Compound	Space group	Case	Theory	Remark	Result
the transition state of the gas-phase silylation Al(CH3CH(CH3)O)(CH3)2 + Si2H6 → Al(SiH3)(CH3)2 + SiH3OCH(CH3)2	-	singlet path	ωB97X-D3(BJ)	-	imaginary frequency magnitude 244 cm^-1; additional inter-reactant Al–Si bond distance 2.85 Å; Al–Si Mayer BO (additional inter-reactant bond) 0.16; Hirshfeld charge of the first reactant fragment 0.05 e
gallium zinc oxide (amorphous, 1 Ga per 1 Zn)	-	O atom (neighbours Ga at 1.87 Å (which has 4 O), Ga at 1.89 Å (3 O), Ga at 1.93 Å (4 O); 2.81 Å from the defect) at an O vacancy (charge +1; the missing O was bonded to 2 Ga and 1 Zn; nearest metals Ga at 1.8 Å, Zn at 2.1 Å, Ga at 2.6 Å, Zn at 3.2 Å and Ga at 3.5 Å)	LAK on r2SCAN geometries	a learned potential made the glass; this form is never the stable one in HSE06	s contribution to the local spin moment in the PAW sphere 0.007 electrons; spin-up minus spin-down p occupancy of the atom's PAW sphere 0.045 electrons
a-In–Ga–Zn–O with cation ratio In:Ga:Zn = 3:2:1	-	In atom (neighbours O at 2.12, 2.14, 2.16, 2.16 and 2.43 Å; nearest metal Ga at 3.06 Å; 2.77 Å from the defect) at an O vacancy holding one H (charge 0; as H on metal; the missing O was bonded to 1 In, 1 Ga and 1 Zn; nearest metals Ga at 1.9 Å, In at 2.0 Å, Zn at 2.3 Å, In at 2.8 Å and Ga at 3.0 Å)	r2SCAN	not checked against measurements; a learned potential made the glass; it may ionize in a larger cell; this method's Ga and In couplings were 30 to 70% too small in two measured radicals; the isotropic part lacks core polarization; this form is never the stable one in HSE06	isotropic ¹¹⁵In HFCC 894 MHz; ¹¹⁵In hyperfine interaction along the principal axis of weakest coupling 869 MHz; ¹¹⁵In hyperfine interaction along the principal axis of second-strongest coupling 873 MHz; ¹¹⁵In hyperfine interaction along the principal axis of strongest coupling 941 MHz
Br⁻ formation from gaseous ZnFBr by electron-induced ion-pair dissociation, leaving ZnF⁺	-	-	B2GP-PLYP-D3(BJ)//ωB97X-D3(BJ)	not checked against measurements	thermochemical threshold Eth(0 K) 9.99 eV
isolated system of one neutral chlorine atom and one neutral barium atom	-	lowest electronic state found, unrestricted calculation	scalar-relativistic r2SCAN	-	number of excess majority-spin electrons at a distance of 0.35 Å 1; number of excess majority-spin electrons at a distance of 0.4 Å 1; number of excess majority-spin electrons at a distance of 0.45 Å 1; number of excess majority-spin electrons at a distance of 0.5 Å 1; number of excess majority-spin electrons at a distance of 0.6 Å 1; number of excess majority-spin electrons at a distance of 0.7 Å 1
gas-phase dissociative ionization e⁻ + ZnEt(NEt2) → Zn(NEt2)⁺ + C2H5 + 2 e⁻	-	-	B2GP-PLYP-D3(BJ)//ωB97X-D3(BJ)	not checked against measurements	thermochemical threshold Eth(0 K) 10.06 eV
(101)-oriented alpha-cristobalite SiO2 with 4.9 Q3 Si-OH surface sites per nm²	-	band of the Hf-N stretch of N bonded to two C and Hf (mixed with the rock of CH3 bonded to C; skeletal bend at N bonded to two C and Hf; the highest in wavenumber of 3 such; one mode per cell) at the reacting site after the step O-H* + Hf(NEtMe)4 → O-Hf(NEtMe)3* + HNEtMe, supercell cross-section 1.6 nm²	r2SCAN+rVV10	such values missed their lab check in r2SCAN+rVV10; the product may have lower forms	wave number (harmonic) 570 cm^-1; ω_harm (D in place of H) 495 cm^-1
baddeleyite-type hafnium oxide	-	F_{O} center, charge -1, on the O site with 3 Hf at 2.04 to 2.14 Å, atom: F with 3 Hf at 2.16 to 2.26 Å and 6 O at 2.48 to 2.78 Å, part of the defect	r2SCAN ΔSCF	such values missed their lab check, which had only other elements; less sure, as charge may have moved towards the hole	ΔEB(F 1s) relative to F_O (q = +1) -0.72 eV; final-state contribution to the F 1s core-level shift relative to F on the O site in charge state +1 -0.12 eV
low-density amorphous InGaZnO4 (5.53 g/cm³)	-	In atom (bonded to 5 O; 3.73 Å from the defect) at interstitial H (charge -1; as H on metal; nearest metals Zn at 1.6 Å, Zn at 1.7 Å, Zn at 2.5 Å, Zn at 2.9 Å and Zn at 3.1 Å)	r2SCAN	not checked against measurements; a learned potential made the glass; usually not the lowest form at this charge; includes a lasting rearrangement of the glass; without the cell's charged background, about 0.2 eV higher per unit of positive charge; with the core hole its sign may differ	initial-state indium 1s core-electron binding energy minus its mean value in the film without defects -0.45 eV; initial-state In 1s core-level shift (CLS) from the same atom's binding energy in the pristine structure -0.02 eV
Ru(cyclo[CH2CHCHCHCHCH])(cymene) adsorbed on Ru(10-15)	-	cymene: p-cymene	rev-vdW-DF2	this method missed its lab check	formation energy E_f with respect to solid ruthenium and gaseous CH4 and H2 10.28 eV
α-Al2O3	R-3c	vacancy of O next to interstitial H, charge 0, spin 1/2, about C1 symmetry, nucleus: Al with 1 H at 1.81 Å and 5 O at 1.85 to 2.04 Å, 3.6 Å from the atom with the most spin	DD-PBE0 on HSE06 geometries	this charge is never the stable one	²⁷Al quadrupolar coupling constant 4.26 MHz; N↑ − N↓ in the atom's Voronoi cell 0.013 electrons
Si–O bond cleavage in SiH2(OSiH3)–OSiH3 (HSQ cluster model) by OH⁻ in aqueous solution	-	extra explicit waters: 3, etchant: 1 M, mechanism: associative	PBE0-D3(BJ)/SMD//B3LYP-D4	this method missed its lab check	free energy of the pre-reaction complex with respect to the isolated reactants at 25 °C 37.7 kJ mol⁻¹; Gibbs energy of activation for TS1 measured from the separated reactants (Si-O formation and H transfer, 25 °C) 42.4 kJ mol⁻¹; free energy ΔG of the reaction intermediate referenced to infinitely separated reactants (adduct, 25 °C) 4.7 kJ mol⁻¹; Gibbs free energy of TS2 (Si–O bond cleavage) relative to the separated reactants at 25 °C 19.7 kJ mol⁻¹; ΔG of the product complex vs. separated reactants (25 °C) -10.5 kJ mol⁻¹
twofold-coordinated O with a dangling bond (bonded to two Hf) near the a-HfO2/monolayer-MoS2 interface	-	1.2 Å into the a-HfO2 from interface 1	HSE06+D3(BJ)	one site in one model; a metastable level; the glass itself may hold the carrier; this method missed its lab check	Fermi level at the +1/0 charge-state crossover, relative to the monolayer MoS2 VBM 0.52 eV; transition level below conduction band of monolayer MoS2 (+1/0) 1.60 eV; (+1/0) charge transition level above the a-HfO2 VBM 1.34 eV; Ec − E(+1/0), amorphous HfO2 4.21 eV; Fermi level at the 0/-1 charge-state crossover, relative to the monolayer MoS2 VBM 0.06 eV; transition level below conduction band of monolayer MoS2 (0/-1) 2.06 eV
clean W(110) surface	-	reaction [C4H7O]* + Hf(MeCp)2Me(OMe) → Me* + [C4H7O]Hf(MeCp)2(OMe)* (Hf(MeCp)2Me(OMe) = methoxo(methyl)bis(methylcyclopentadienyl)hafnium) at a full inhibitor layer of butanal (bound by butanal → C4H7O* + ½ H2; 4.0 per nm²), simulation cell cross-section 1.48 nm²	optB88-vdW//r2SCAN+rVV10	not checked against measurements; from a constrained structure, not a true saddle	ETS − E(separated reactants) 1.81 eV; activation energy Ea referenced to the adsorbed state 2.76 eV
2-atom Mo cluster on the Rh(111) surface	-	lowest-energy isomer identified, without surface reaction	r2SCAN+rVV10	this method missed its lab check; the slab's magnetism may be an artefact	energy gain per atom on clustering of isolated adatoms (positive if clustering is favourable) 0.01 eV; dissociation energy for loss of one atom as an isolated adatom 0.02 eV; per-atom energy with the bulk metal as zero 1.45 eV; cohesive energy per atom of the adsorbed cluster, including its bonding to the surface, vs. free atoms (positive = bound) 4.53 eV
4H-silicon carbide	P6_3mc, #186	P_{C}–N_{i} pair, lowest-energy configuration for each charge state	HSE06	the pair may not be bound; not checked against measurements	ΔE_form at ε_vol = -1.5% (hydrostatic), q = +2, EF at VBM 397 meV; ΔE_form at ε_vol = +1.5% (hydrostatic), q = +2, EF at VBM -387 meV; change in defect formation energy at -2% biaxial strain in the (001) plane for charge state +2, with the Fermi level at the VBM 1502 meV; change in defect formation energy at +2% biaxial strain in the (001) plane for charge state +2, with the Fermi level at the VBM -1149 meV; strain-induced shift in formation energy for the lowest-energy defect orientation, uniaxial stress along [100], -1% strain, q = +2, EF = E_VBM 301 meV; strain-induced shift in formation energy for the lowest-energy defect orientation, uniaxial stress along [100], +1% strain, q = +2, EF = E_VBM -254 meV
hexagonal rhenium diboride	P6_3/mmc, #194	r2SCAN-relaxed structure	r2SCAN	-	mean Fermi velocity vF 8.65 ×10⁵ m/s
the Σ59 (553)[1-10] symmetric tilt grain boundary in CsCl-type RhAl	-	-	r2SCAN	not checked against measurements	work of separation into two free surfaces 3.16 J/m^2
yttrium and fluorine co-doped monoclinic HfO2 (P21/c) with cation-site and anion-site dopant fractions of 3.12% and 1.56% respectively	-	stress-free, Hf31YO63F SQS supercell, one configuration	PBEsol	not checked against measurements	shortest pseudocubic lattice parameter 5.111 Å; pseudocubic lattice parameter bpc, with apc ≤ bpc ≤ cpc 5.181 Å; largest of the three pseudocubic cell lengths 5.282 Å
orthorhombic (Pca2_1) Hf0.5Zr0.5O2(001) ferroelectric capacitor with Mo(110) electrodes at zero bias	-	ordered-alloy slab of 8 cation planes, bcc Mo strained to fit the slab, abrupt single-domain approximation, polarization with respect to cubic fluorite, 1/2 F introduced per terminating cation at the upper interface	RPBE on r2SCAN+rVV10 geometries	not checked against measurements	interface-averaged electron Schottky barrier in the up-polarized state minus that in the down-polarized state 0.24 eV; net energy change on reversing the polarization from down to up -0.06 J/m^2
TiF4* + AlCl2* -> AlCl2F* + TiF3* on γ-TiAl(110) with Al termination	-	-	optB88-vdW//rev-vdW-DF2	this method puts whole depositions too far uphill	ΔrE for separately adsorbed species 0.46 eV
the gas-phase reaction Si(OMe)4 + H2S → Si(OMe)3(SH) + MeOH	-	-	ωB97M-V//PBE0-D3(BJ)	not checked against measurements	reaction enthalpy at 298 K 57.6 kJ mol⁻¹; free energy change ΔG for the reaction at 298 K, 1 bar 50 kJ mol⁻¹; free energy change ΔG for the reaction at 500 K, 1 bar 44 kJ mol⁻¹; free energy change ΔG for the reaction at 700 K, 1 bar 37 kJ mol⁻¹
ruthenium monosilicide	Pm-3m, #221	freestanding 1.24 nm (110) film, conduction along [1-10] at 300 K, 6 atomic planes thick	PBEsol + non-self-consistent spin-orbit coupling on rescaled r2SCAN geometries	not checked against measurements	ballistic conductance per unit width for a Fermi level shift of -0.2 eV 8.75 G₀/nm; ballistic conductance per unit width for a Fermi level shift of -0.1 eV 7.94 G₀/nm; ballistic conductance per unit width for a Fermi level shift of +0.1 eV 6.48 G₀/nm; ballistic conductance per unit width for a Fermi level shift of +0.2 eV 5.89 G₀/nm
Si-O bond-breaking step in wet etching of Zr silicate by aqueous HF2⁻ (cluster model Si(OH)3-OZr(OH)3)	-	extra explicit waters: 3, etchant: 1 M, mechanism: associative	PBE0-D3(BJ)/SMD//B3LYP-D4	this method missed its lab check; the change with temperature is unreliable; the metal has fewer neighbors than in many solids, so may react far more easily than its film; the metal may hold too few waters; forms with a further bridge, which can be much lower, were left out	log10 of the pseudo-first-order Eyring rate constant per bond in s⁻¹ at 80 °C and 1 mol/L etchant 4.9